Compound & Space group & Functional & Remark & Result \\
\hline
W4Ta7Mo5 & P-43m, no. 215 & PET-OMat-S (machine-learned potential) & - & G_Hill 72.17 GPa; isotropic Young's modulus in the Voigt–Reuss–Hill (VRH) scheme 196.4 GPa; Γ-point frequency of the computational cell's topmost phonon branch 225.9 cm-1; mixing energy relative to WMo3 and WTa3 in the Fm-3m structure -107.7 meV atom⁻¹; polycrystalline Poisson's ratio ν (Hill average) 0.360; polycrystalline longitudinal sound velocity 4.647 km s⁻¹ \\
Zr3NiSi3 & C2/m & MACE-MPA-0 (machine-learned potential) & - & G_Hill 94.55 GPa; isotropic Young's modulus in the Voigt–Reuss–Hill (VRH) scheme 234.2 GPa; polycrystalline Poisson's ratio ν (Hill average) 0.239 \\
AlGeSe & C2/m, no. 12 & PET-OMat-S+D3(BJ) (machine-learned potential) & - & G_Hill 20.72 GPa; isotropic Young's modulus in the Voigt–Reuss–Hill (VRH) scheme 51.88 GPa; polycrystalline Poisson's ratio ν (Hill average) 0.252 \\
AgHg3BiO6 & R-3c, no. 167 & SevenNet-l3i5+D3(BJ) (machine-learned potential) & doubtful: the cell is unstable against strain in DFT & G_Hill 19.44 GPa; isotropic Young's modulus in the Voigt–Reuss–Hill (VRH) scheme 52.37 GPa; elastic stiffness c11 82.67 GPa; elastic stiffness c12 45.29 GPa; elastic stiffness c13 42.17 GPa; elastic stiffness c33 89.23 GPa \\
In3GaAlAs3Sb2 & Cm, no. 8 & MACE-MPA-0+D3(BJ) (machine-learned potential) & - & G_Hill 19.98 GPa; isotropic Young's modulus in the Voigt–Reuss–Hill (VRH) scheme 53.32 GPa; Γ-point frequency of the computational cell's topmost phonon branch 335.2 cm-1; mixing energy relative to Ga4AlAs3Sb2 and In4AlAs3Sb2 in the R3m structure 6.714 meV atom⁻¹; polycrystalline Poisson's ratio ν (Hill average) 0.334; empirically estimated Vickers hardness 3.017 GPa \\
MgZnVO4 & Imma, no. 74 & MACE-MPA-0 (machine-learned potential) & - & G_Hill 57.43 GPa; isotropic Young's modulus in the Voigt–Reuss–Hill (VRH) scheme 153.3 GPa; Γ-point frequency of the computational cell's topmost phonon branch 717.4 cm-1; polycrystalline Poisson's ratio ν (Hill average) 0.335; polycrystalline longitudinal sound velocity 7.226 km s⁻¹; S-wave velocity of the polycrystalline material 3.602 km s⁻¹ \\
Cd2ZnO3 & Imm2, no. 44 & DFT-LDA & - & G_Hill 19.93 GPa; isotropic Young's modulus in the Voigt–Reuss–Hill (VRH) scheme 56.96 GPa; polycrystalline Poisson's ratio ν (Hill average) 0.429 \\
RuBi2 & Pnnm, no. 58 & PET-MAD-S 1.6 (machine-learned potential) & - & G_Hill 61.25 GPa; isotropic Young's modulus in the Voigt–Reuss–Hill (VRH) scheme 153.0 GPa; polycrystalline Poisson's ratio ν (Hill average) 0.249; polycrystalline longitudinal sound velocity 3.914 km s⁻¹; S-wave velocity of the polycrystalline material 2.263 km s⁻¹; Debye characteristic temperature from elastic data 259.2 K \\
La2FeCoO6 & R-3 & PET-OMat-S+D3(BJ) (machine-learned potential) & - & G_Hill 83.46 GPa; isotropic Young's modulus in the Voigt–Reuss–Hill (VRH) scheme 214.3 GPa; elastic stiffness c11 278.4 GPa; elastic stiffness c12 120.8 GPa; elastic stiffness c13 102.2 GPa; elastic stiffness c33 281.8 GPa \\
Ir3Co4Pt & P4mm, no. 99 & PET-OMat-S (machine-learned potential) & - & G_Hill 120.2 GPa; isotropic Young's modulus in the Voigt–Reuss–Hill (VRH) scheme 306.6 GPa; elastic stiffness c11 421.5 GPa; elastic stiffness c12 109.6 GPa; elastic stiffness c13 175.0 GPa; elastic stiffness c33 297.4 GPa \\
CsMgBi & P4/nmm, no. 129 & PET-MAD-S 1.6 (machine-learned potential) & - & G_Hill 11.92 GPa; isotropic Young's modulus in the Voigt–Reuss–Hill (VRH) scheme 29.28 GPa; elastic stiffness c11 41.67 GPa; elastic stiffness c12 5.64 GPa; elastic stiffness c13 10.50 GPa; elastic stiffness c33 26.54 GPa \\
Ti3Mo5 & C2/m, no. 12 & EAM (force field) & - & G_Hill 87.75 GPa; isotropic Young's modulus in the Voigt–Reuss–Hill (VRH) scheme 227.4 GPa; polycrystalline Poisson's ratio ν (Hill average) 0.296; polycrystalline longitudinal sound velocity 6.167 km s⁻¹; S-wave velocity of the polycrystalline material 3.321 km s⁻¹; Debye characteristic temperature from elastic data 435.7 K \\
V2TaNb2C5 & C2/m, no. 12 & PET-OMat-S (machine-learned potential) & - & G_Hill 173.6 GPa; isotropic Young's modulus in the Voigt–Reuss–Hill (VRH) scheme 429.2 GPa; polycrystalline Poisson's ratio ν (Hill average) 0.236; polycrystalline longitudinal sound velocity 7.770 km s⁻¹; S-wave velocity of the polycrystalline material 4.566 km s⁻¹; Debye characteristic temperature from elastic data 687.1 K \\
VMnCoPt & P-1, no. 2 & MACE-MPA-0 (machine-learned potential) & - & G_Hill 114.2 GPa; isotropic Young's modulus in the Voigt–Reuss–Hill (VRH) scheme 282.7 GPa; polycrystalline Poisson's ratio ν (Hill average) 0.237; polycrystalline longitudinal sound velocity 5.367 km s⁻¹; S-wave velocity of the polycrystalline material 3.150 km s⁻¹; Debye characteristic temperature from elastic data 442.4 K \\
Lu3In3Te2Se4 & P1, no. 1 & PET-OMAD-S (machine-learned potential) & - & G_Hill 14.01 GPa; isotropic Young's modulus in the Voigt–Reuss–Hill (VRH) scheme 36.05 GPa; Γ-point frequency of the computational cell's topmost phonon branch 156.7 cm-1; mixing energy relative to LuInSe2 and LuInTe2 in the R3m structure 6.610 meV atom⁻¹; polycrystalline Poisson's ratio ν (Hill average) 0.287; polycrystalline longitudinal sound velocity 2.571 km s⁻¹ \\
Sc2Ni3Zn & P6_3/mmc, no. 194 & PET-OMat-S (machine-learned potential) & - & G_Hill 46.14 GPa; isotropic Young's modulus in the Voigt–Reuss–Hill (VRH) scheme 123.2 GPa; elastic stiffness c11 206.5 GPa; elastic stiffness c12 68.77 GPa; elastic stiffness c13 89.28 GPa; elastic stiffness c33 218.2 GPa \\